Crystal & Space group & Functional & Result \\
\hline
VNiSb2 & Pnma & r²SCAN & electrons per atom (filled shells, V 3d) 4.0; band centre from the Fermi level (filled shells, V 3d) -1.59 eV; electrons per atom (filled shells, Ni 3d) 9.0; band centre from the Fermi level (filled shells, Ni 3d) -2.14 eV; electrons per atom (filled shells, Sb 5s) 1.7; band centre from the Fermi level (filled shells, Sb 5s) -9.94 eV \\
V2Pd9Ga & P4/mmm & r²SCAN & electrons per atom (filled shells, V 3d) 3.6; band centre from the Fermi level (filled shells, V 3d) -2.05 eV; electrons per atom (filled shells, Pd 4d) 9.3; band centre from the Fermi level (filled shells, Pd 4d) -3.03 eV; electrons per atom (filled shells, Ga 4s) 1.3; band centre from the Fermi level (filled shells, Ga 4s) -6.40 eV \\
CaTa2N4 & Cmcm & r²SCAN & electrons per atom (filled shells, Ta 5d) 2.7; band centre from the valence band top (filled shells, Ta 5d) -3.92 eV; electrons per atom (filled shells, N 2p) 4.3; band centre from the valence band top (filled shells, N 2p) -2.92 eV \\
Na3MgPu2S6 & C2/m & r²SCAN & electrons per atom (filled shells, Pu 6d) 2.3; electrons per atom (filled shells, Pu 5f) 5.1; band centre from the valence band top (filled shells, Pu 5f) -1.43 eV; electrons per atom (filled shells, S 3p) 4.8; band centre from the valence band top (filled shells, S 3p) -2.70 eV \\
CaAg3Al & P6_3/mmc & r²SCAN & electrons per atom (filled shells, Ag 4d) 9.8; band centre from the Fermi level (filled shells, Ag 4d) -5.25 eV; electrons per atom (filled shells, Al 3p) 2.8; band centre from the Fermi level (filled shells, Al 3p) -3.15 eV \\
CoInCrS3 & P21/m & r²SCAN & electrons per atom (filled shells, Co 3d) 7.6; band centre from the Fermi level (filled shells, Co 3d) -2.74 eV; electrons per atom (filled shells, In 5s) 1.8; band centre from the Fermi level (filled shells, In 5s) -3.41 eV; electrons per atom (filled shells, In 5p) 1.0; electrons per atom (filled shells, Cr 3d) 4.8 \\
BiRh2O5 & Pnma & r²SCAN & electrons per atom (filled shells, Bi 6s) 1.7; band centre from the Fermi level (filled shells, Bi 6s) -9.01 eV; electrons per atom (filled shells, Bi 6p) 1.2; band centre from the Fermi level (filled shells, Bi 6p) -4.92 eV; electrons per atom (filled shells, Rh 4d) 7.2; band centre from the Fermi level (filled shells, Rh 4d) -2.91 eV \\
Eu2SiO4(CO3) & P-1 & r²SCAN & electrons per atom (filled shells, Eu 5d) 1.1; band centre from the valence band top (filled shells, Eu 5d) -3.43 eV; electrons per atom (filled shells, Eu 4f) 6.2; band centre from the valence band top (filled shells, Eu 4f) -1.07 eV; electrons per atom (filled shells, Si 3p) 0.9; band centre from the valence band top (filled shells, Si 3p) -4.08 eV \\
Zr3InS & Cmcm & r²SCAN & electrons per atom (filled shells, S 3p) 4.3; band centre from the Fermi level (filled shells, S 3p) -5.98 eV \\
AuSn3Sb2 & Immm & r2SCAN+rVV10 & electrons per atom (filled shells, Sb 5s) 1.7; band centre from the Fermi level (filled shells, Sb 5s) -9.13 eV; electrons per atom (filled shells, Sb 5p) 3.2; band centre from the Fermi level (filled shells, Sb 5p) -3.26 eV \\
GaZrS & P4/nmm & r²SCAN & electrons per atom (filled shells, Ga 4s) 1.0; band centre from the Fermi level (filled shells, Ga 4s) -6.26 eV; electrons per atom (filled shells, Ga 4p) 2.2; band centre from the Fermi level (filled shells, Ga 4p) -2.88 eV; electrons per atom (filled shells, Zr 4d) 2.9; band centre from the Fermi level (filled shells, Zr 4d) -2.78 eV \\
Sr2Rh4ZnAs3 & P-4m2 & r²SCAN & electrons per atom (filled shells, Rh 4d) 8.5; band centre from the Fermi level (filled shells, Rh 4d) -2.66 eV; electrons per atom (filled shells, Zn 3d) 10; band centre from the Fermi level (filled shells, Zn 3d) -7.44 eV; electrons per atom (filled shells, As 4s) 1.6; band centre from the Fermi level (filled shells, As 4s) -11.90 eV \\
Tl3Cd2MnF9 & P-3m1 & r2SCAN+U & electrons per atom (filled shells, Mn 3d) 5.1; band centre from the valence band top (filled shells, Mn 3d) -1.79 eV; electrons per atom (filled shells, F 2p) 5.7; band centre from the valence band top (filled shells, F 2p) -4.11 eV \\
Ni5InSi & P4/mmm & r²SCAN & electrons per atom (filled shells, Si 3p) 3.2; band centre from the Fermi level (filled shells, Si 3p) -4.11 eV \\
C14H10Cl2N4 & C2/c & r2SCAN+rVV10 & electrons per atom (filled shells, C 2p) 2.7; band centre from the valence band top (filled shells, C 2p) -5.61 eV; electrons per atom (filled shells, H 1s) 0.6; band centre from the valence band top (filled shells, H 1s) -6.76 eV; electrons per atom (filled shells, N 2p) 3.4; band centre from the valence band top (filled shells, N 2p) -5.20 eV \\
AgTaO3 & R-3 & r²SCAN & electrons per atom (filled shells, Ag 4d) 9.9; band centre from the valence band top (filled shells, Ag 4d) -1.26 eV; electrons per atom (filled shells, Ta 5d) 2.3; band centre from the valence band top (filled shells, Ta 5d) -4.64 eV; electrons per atom (filled shells, O 2p) 4.9; band centre from the valence band top (filled shells, O 2p) -3.41 eV \\
Sr2In3Ge & Pmm2 & r²SCAN & electrons per atom (filled shells, Ge 4p) 3.3; band centre from the Fermi level (filled shells, Ge 4p) -2.55 eV \\
Ru2ZnSi & Cmcm & r²SCAN & electrons per atom (filled shells, Ru 4d) 7.6; band centre from the Fermi level (filled shells, Ru 4d) -2.65 eV; electrons per atom (filled shells, Zn 3d) 9.9; band centre from the Fermi level (filled shells, Zn 3d) -7.26 eV; electrons per atom (filled shells, Si 3p) 2.6; band centre from the Fermi level (filled shells, Si 3p) -4.55 eV \\
Mg3CuAg2In3 & P-62m & r²SCAN & electrons per atom (filled shells, Cu 3d) 9.7; band centre from the Fermi level (filled shells, Cu 3d) -3.46 eV; electrons per atom (filled shells, Ag 4d) 9.8; band centre from the Fermi level (filled shells, Ag 4d) -5.50 eV; electrons per atom (filled shells, In 5s) 1.5; band centre from the Fermi level (filled shells, In 5s) -5.68 eV \\
Sc5HfGa3 & P63/mcm & r²SCAN & electrons per atom (filled shells, Sc 3d) 1.8; band centre from the Fermi level (filled shells, Sc 3d) -1.43 eV; electrons per atom (filled shells, Hf 5d) 3.0; band centre from the Fermi level (filled shells, Hf 5d) -1.61 eV; electrons per atom (filled shells, Ga 4s) 1.2; band centre from the Fermi level (filled shells, Ga 4s) -6.55 eV \\
La2Cu3GaGe4 & P-4m2 & r²SCAN & electrons per atom (filled shells, La 5d) 2.2; band centre from the Fermi level (filled shells, La 5d) -3.10 eV; electrons per atom (filled shells, La 4f) 0.2; band centre from the Fermi level (filled shells, La 4f) -1.94 eV; electrons per atom (filled shells, Cu 3d) 9.7; band centre from the Fermi level (filled shells, Cu 3d) -3.68 eV \\
MnRuIrSi & F-43m & r²SCAN & electrons per atom (filled shells, Si 3p) 2.8; band centre from the Fermi level (filled shells, Si 3p) -5.26 eV \\
CrTeI & Pmmn & r2SCAN+rVV10 & electrons per atom (filled shells, Cr 3d) 4.8; band centre from the Fermi level (filled shells, Cr 3d) -2.22 eV; electrons per atom (filled shells, Te 5s) 1.8; band centre from the Fermi level (filled shells, Te 5s) -11.15 eV; electrons per atom (filled shells, Te 5p) 4.4; band centre from the Fermi level (filled shells, Te 5p) -2.75 eV \\
MgTiAgAu & F-43m & r²SCAN & electrons per atom (filled shells, Ti 3d) 3.1; band centre from the Fermi level (filled shells, Ti 3d) -1.56 eV; electrons per atom (filled shells, Ag 4d) 9.8; band centre from the Fermi level (filled shells, Ag 4d) -5.37 eV; electrons per atom (filled shells, Au 5d) 9.6; band centre from the Fermi level (filled shells, Au 5d) -5.20 eV \\
Dy2Sb5 & P2_1/m & r2SCAN+rVV10 & electrons per atom (filled shells, Dy 5d) 2.2; band centre from the Fermi level (filled shells, Dy 5d) -2.61 eV; electrons per atom (filled shells, Sb 5s) 1.6; band centre from the Fermi level (filled shells, Sb 5s) -9.31 eV; electrons per atom (filled shells, Sb 5p) 3.4; band centre from the Fermi level (filled shells, Sb 5p) -2.84 eV \\
Fe2Cr(PO4)3 & R-3c & r2SCAN+U & electrons per atom (filled shells, Fe 3d) 5.6; band centre from the valence band top (filled shells, Fe 3d) -5.49 eV; electrons per atom (filled shells, Cr 3d) 4.0; band centre from the valence band top (filled shells, Cr 3d) -2.37 eV; electrons per atom (filled shells, P 3p) 1.0; band centre from the valence band top (filled shells, P 3p) -5.21 eV \\
SrVTeO6 & P312 & r²SCAN & electrons per atom (filled shells, V 3d) 2.9; band centre from the valence band top (filled shells, V 3d) -3.73 eV; electrons per atom (filled shells, Te 5s) 0.7; band centre from the valence band top (filled shells, Te 5s) -10.69 eV; electrons per atom (filled shells, Te 5p) 1.2; band centre from the valence band top (filled shells, Te 5p) -6.94 eV \\
CrMn4Rh10Ga5 & R-3m & r²SCAN & electrons per atom (filled shells, Ga 4s) 1.2; band centre from the Fermi level (filled shells, Ga 4s) -7.39 eV; electrons per atom (filled shells, Ga 4p) 2.3; band centre from the Fermi level (filled shells, Ga 4p) -3.97 eV \\
Fr2MgF4 & I4/mmm & r²SCAN & electrons per atom (filled shells, F 2p) 5.8; band centre from the valence band top (filled shells, F 2p) -0.96 eV \\
C2H6GaI3Se & P2_1/c & r2SCAN+rVV10 & electrons per atom (filled shells, Se 4p) 3.8; electrons per atom (filled shells, I 5p) 5.3; band centre from the valence band top (filled shells, I 5p) -1.09 eV \\
InZr4Te8 & R-3m & r2SCAN+rVV10 & electrons per atom (filled shells, In 5s) 1.6; band centre from the Fermi level (filled shells, In 5s) -4.27 eV; electrons per atom (filled shells, In 5p) 1.4; electrons per atom (filled shells, Zr 4d) 2.9; band centre from the Fermi level (filled shells, Zr 4d) -2.96 eV; electrons per atom (filled shells, Te 5s) 1.8 \\
Ca5MnO6 & C2/m & r2SCAN+U & electrons per atom (filled shells, Mn 3d) 5.2; band centre from the valence band top (filled shells, Mn 3d) -2.50 eV; electrons per atom (filled shells, O 2p) 5.4; band centre from the valence band top (filled shells, O 2p) -2.16 eV \\